First-principles data

According to r2SCAN+rVV10, HfF4 adsorbed on bare θ-TaN(0001), ending in Ta (molecular adsorbate, areal density 1.12 nm⁻²) (remark: the surface is metastable, as it has a lower form; at best metastable, as a reacted form is lower in r2SCAN+rVV10) has a shortest Hf-Ta bond length between adsorbate and surface of 2.77 Å, a shortest F-Ta bond length between adsorbate and surface of 2.08 Å and a largest change in Hf-F bond length on adsorption of 0.246 Å.